DFT results

wolframite indium orthotantalate | r²SCAN | self-trapped electron level depth: 0.67 eV | electron self-trapping energy: 0.04 eV | E_CBM − E_level for an electron self-trapped on tantalum: 0.00 eV
Mg₃Pd₄Sb (space group R3̄m) | r2SCAN+rVV10 | theoretical bandgap: 0.00 eV
PuCoSi₂ (space group P2₁/m) | r²SCAN | mean formation energy of a set of vacancies: 2.05 eV
Ca₃Cu₄Sn₄ (space group Immm) | r²SCAN | rigidity modulus: 35 GPa | Young modulus: 88 GPa
(011)-oriented MnP-type platinum monogermanide surface | r²SCAN (remark: on (011), C next to Ge, H to Pt) | r²SCAN co-adsorption energy of adjacent CH₄ fragments: 0.31 eV
(010)-oriented Pd₈AgAu₂ surface (space group C2/m) | r²SCAN | vacuum work function: 5.12 eV
ilmenite-type zinc tin trioxide (space group R3̄) | r²SCAN | E_ST(h⁺): 0.31 eV | separation between the STH level and the top of the valence band: 1.19 eV | depth of the self-trapped hole level on O: 1.19 eV
Ca₇SnNb₁₆O₃₂ (space group Cm) | r2SCANh | magnetic moment: 0.00 Bohr magnetons per atom
yttrium orthoscandate (space group Ibca) | HSE | theoretical lowest direct bandgap: 5.64 eV | theoretical band gap in the presence of spin-orbit coupling: 5.61 eV [experiment: YScO3 (amorphous): band gap 6.0 eV (film)]
copper(II) oxysulfate (space group C2/m) | r²SCAN | E_FM − E_min (minimum over collinear and non-collinear orders): 12 meV per magnetic atom
ScCu₃Al₂ (space group P6₃/mmc) | r²SCAN | bulk modulus K: 118 GPa
(111)-oriented Cu₂HgGeTe₂S₂ surface (space group Fmm2) | r²SCAN | E_surf: 0.29 J m-2